Simulation summary

Formula, Theory, "d_min(C–Rh), adsorbate C to surface Rh [Å]", Longest C–C bond in the adsorbed species [Å], Longest carbon-hydrogen bond length in the adsorbate [Å]
Rh(100) with adsorbed CCHCHCHCC, rev-vdW-DF2, 1.99, 1.44, 1.10